Calculated properties

formula & space group & case & method & result \\
\hline
rhombohedral Cd$_2$HgO$_3$ & R$\bar{3}$m, rhombohedral & - & PBEsol & density of states within about 0.4 eV of the Fermi level 0.224 states/eV per atom; shear modulus (Hill average) 12.39 GPa; Young's modulus (Hill average) 35.83 GPa; elastic constant C11 131.5 GPa; elastic constant C12 75.92 GPa; elastic constant C13 94.14 GPa \\
tetragonal Mg$_3$Ag$_4$Al & I4/mmm, tetragonal & substitutional Cd impurity at the Mg site (14-fold site), 1 of 15 replaced & PBEsol & substitution energy 0.30 eV \\